We ran rev-vdW-DF2 on the surface step Al(C$_2$H$_5$)$_3$* + RhCl(CO)$_2$* → Al(C$_2$H$_5$)$_3$Cl* + Rh(CO)$_2$* on the Al/Rh-terminated (110) face of RhAl (remark: a lower path, on which other bonds change too, may exist) and found that its Rh-Cl distance in the transition state (breaking bond) is 2.94 Å, its Al-Cl distance in the transition state (forming bond) is 3.26 Å, its magnitude of the transition state's imaginary frequency (rigid slab) is 29 cm-1, its net Bader charge on the adsorbate in the transition state is -1.27 e and its zero-point correction to the forward barrier is 0.00 eV.